Calculated properties

Crystal; System; Method; Remark; Result
bare Mo(110); "reaction [C4H4N]* + MoCl5 → Cl* + [C4H4N]MoCl4* at a full inhibitor layer of pyrrole (bound by pyrrole → C4H4N* + ½ H2; 4.6 per nm²), 1.54 nm² cell"; optB88-vdW//r²SCAN+rVV10; not checked against measurements; reaction energy (from the separated reactants to the adsorbed products) -1.48 eV
bare Ru(0001); "reaction Ru(tmm)(CO)3 → C7H5O3Ru* + H* (by C-H scission; Ru(tmm)(CO)3 = tricarbonyl(trimethylenemethane)ruthenium), 1.01 nm² cell"; RPBE//r²SCAN+rVV10; not checked against measurements; reaction energy (from the separated reactants to the adsorbed products) -1.01 eV
amorphous SiO2 surface bearing 4.1 OH groups per nm²; "reaction O-H* + Ru(EtCp)2 → O-Ru(EtCp)* + EtCpH (Ru(EtCp)2 = bis(ethylcyclopentadienyl)ruthenium) at a full inhibitor layer of pivalic acid (bound by tBuCOOH + OH* → C5H9O2* + H2O; 2.8 per nm²), less one molecule per cell,, supercell area of 1.45 nm²"; HSE06-D3(BJ)//r²SCAN+rVV10; "not checked against measurements; one patch of a glass that a learned potential made; the separated products may be too high; the slab has a lower form"; reaction energy (from the separated reactants to the separated products) 1.95 eV
bare C54-TiSi2(001); "reaction Ru(acac)2(CO)2 → Ru(acac)2(CO)* + CO* (with further changes of bonds; Ru(acac)2(CO)2 = bis(acetylacetonato)dicarbonylruthenium), 1.57 nm² cell"; r²SCAN+rVV10; "not checked against measurements; other bonds change too; the slab has a lower form"; reaction energy (from the separated reactants to the adsorbed products) -3.33 eV
amorphous SiBCN containing 8 atomic percent hydrogen (modeled as Si28B24N54C8H10); reaction Si-N + H2 → Si-H + H-N of one molecule with one Si-N bond, at one 1.9 Å bond picked for a low product, with the attacked Si bonded to 3 N and 1 C, and the leaving N to 1 B and 2 Si at angles of 103° and 154° to the bond; PBE0-D3(BJ) on r²SCAN+rVV10 geometries; "the same calculation in r2SCAN+rVV10 missed its lab check on reaction energies; the glass is a bond-switching model; other bonds change too; this glass's gap and easiest reactions may be those of defects"; reaction energy (from the free gas and the empty glass, negative if favourable) -1.97 eV
the reaction CH3C(O)CHCHCHCH* → CH2C(O)CHCHCHCH* + H* on Ir(211); -; rev-vdW-DF2; not checked against measurements; reaction energy (each species adsorbed separately) -0.64 eV